* InGaZnO4 (amorphous, low density, 5.53 g/cm³), O atom (of a hydroxyl; neighbours Zn at 2.09 Å (which has 4 O), Ga at 2.11 Å (5 O), In at 2.15 Å (5 O); H at 0.993 Å; 0.99 Å from the defect) at interstitial H (charge +1; as a hydroxyl; nearest metals Zn at 2.5 Å, In at 2.6 Å, Zn at 2.6 Å, Ga at 2.7 Å and Zn at 2.9 Å), 1 eV line broadening, absolute energy scale set by the measured peak of ZnO: r²SCAN with a full core hole (remark: such values missed their lab check; a learned potential made the glass; the structure isn't a minimum in HSE06; includes a lasting rearrangement of the glass) oxygen K-edge photoabsorption onset (defined by σ reaching 0.25 Mb) 533.40 eV, O K-edge XAS intensity-weighted average energy (IWAE, 528–548 eV) 539.55 eV, position of the 1st of 3 absorption peaks at the O K edge 534.7 eV, O K-edge absorption peak energy (2nd of 3 peaks) 538.1 eV, O K-edge absorption peak energy (3rd of 3 peaks) 541.4 eV